Calculated properties

Compound & Case & Theory & Remark & Result \\
\hline
amorphous phase of TiSi₂O₆ & one Ne atom, at one cell's bottleneck, in a ring of 2 Ti, 4 Si and 6 O atoms, centred 1.91 Å from the nearest atom of the undisturbed glass, closest contact Ne to O 2.45 Å & PBE0-D3(BJ) on r2SCAN+rVV10 geometries & not checked against measurements; a learned potential made the glass; counted from a lower form of the glass & overall diffusion barrier along the optimal minimum-energy path (MEP) through the glass, referenced to the lowest-energy site 0.59 eV \\
amorphous LaAlO3 & one Kr atom, at one cell's bottleneck, in a ring of 2 Al, 2 La and 4 O atoms, centred 2.11 Å from the nearest atom of the undisturbed glass, closest contact Kr to O 2.54 Å & PBE0-D3(BJ) on r2SCAN+rVV10 geometries & not checked against measurements; a learned potential made the glass; bonds of the glass change; a lower path may be missing; the energy may include a settling of the glass & overall diffusion barrier along the optimal minimum-energy path (MEP) through the glass, referenced to the lowest-energy site 2.96 eV \\
amorphous phase of WO₃ & one Ar atom, at the limiting aperture of a single model cell, centered 3.4 Å from the closest atom of the undeformed glass, with a nearest contact of 3.40 Å from diffusant Ar to network O & rev-vdW-DF2 on r2SCAN+rVV10 geometries & not checked against measurements; a learned potential made the glass; its cells are open ones, with large voids; one of the path's saddles is unconfirmed, so the barrier may be too low; counted from a lower form of the glass & overall diffusion barrier along the optimal minimum-energy path (MEP) through the glass, referenced to the lowest-energy site 0.11 eV \\
amorphous phase of La₂Si₂O₇ & one Kr atom & PBE0-D3(BJ) on r2SCAN+rVV10 geometries & not checked against measurements; a learned potential made the glass; in some cells a lower path may be missing, or the top is approximate, as no saddle converged, or what the saddle joins is unconfirmed, or one of the path's saddles is unconfirmed, so the barrier may be too low, or the energy may include a settling of the glass, or the gas only turns or shifts at the saddle, or counted from a lower form of the glass & median migration energy Em of 5 model cells (deepest site to the peak of the lowest-barrier path across the glass) 2.81 eV \\
amorphous ZnSnO3 & one Ne atom, at one cell's bottleneck, in a ring of 2 Sn, 4 Zn and 6 O atoms, centred 1.44 Å from the nearest atom of the undisturbed glass, closest contact Ne to O 2.18 Å & r2SCAN on r2SCAN+rVV10 geometries & not checked against measurements; a learned potential made the glass; bonds of the glass change; the energy may include a settling of the glass & overall diffusion barrier along the optimal minimum-energy path (MEP) through the glass, referenced to the lowest-energy site 2.31 eV \\